DFT results

Within HSE06 on r2SCAN geometries, an O atom (bonded to 2 Ga and 1 Zn at 1.84 to 1.95 Å) in InGaZnO₄ (amorphous, low density, 5.24 g/cm³) (defect-free, quenched sample 4) (remark: such values missed their lab check; a learned potential made the glass) is found to have an oxygen-17 quadrupolar coupling C_Q of 5.85 MHz. Within r2SCAN+rVV10, (cyclopentadienyl)tris(dimethylamido)hafnium adsorbed on a full inhibitor layer of (dimethylamino)trimethylsilane (bound by SiMe3(NMe2) + H* → SiC3H9* + C2H7N; 2.8 per nm²) on amorphous SiO₂ with 4.1×10¹⁴ OH/cm² (1.45 nm² cell) (remark: not checked against measurements; one patch of a glass that a learned potential made; the slab has a lower form) is found to have an adsorption energy of the intact molecule, negative when bound of -0.64 eV.